First-principles data

Calculations on adsorbed Hf(NH$_2$)F on Hf/N-terminated HfN(100) with rev-vdW-DF2 yield a shortest interfacial Hf–N bond, adsorbate Hf to surface N of 2.05 Å, a shortest bond from adsorbate Hf to surface Hf of 3.10 Å, a shortest interfacial F–Hf bond, adsorbate F to surface Hf of 2.26 Å, a shortest interfacial N–Hf bond, adsorbate N to surface Hf of 2.35 Å, an intra-adsorbate Hf–F bond length of 2.06 Å and an intra-adsorbate Hf–N bond length of 2.16 Å.